Simulation summary

## YAl3C3 (space group P63/mmc)
r²SCAN results
ΔE_f: -0.43 eV atom⁻¹

## ScTeCl (space group Pmmn)
r²SCAN results
largest principal effective mass of holes: 10.66 m_0
energy separation between the highest and second-highest valence bands at the VBM k-point: 1.13 eV
minimum interband spacing to the next-higher band over near-edge electron states: 0.00 eV
minimum energy spacing between the highest and second-highest valence bands near the band edge: 1.06 eV
average in-plane hole effective mass (r2SCAN): 0.24 m_0

## Cr₂F₁₅Li₉ (space group P-3, #147)
r2SCAN+U results
ρ: 3.06 g/cm³
energy relative to competing phases: 19 meV per atom

## OsRhSb₃Th₃ (space group P3m1, #156)
r²SCAN results
K_0: 96 GPa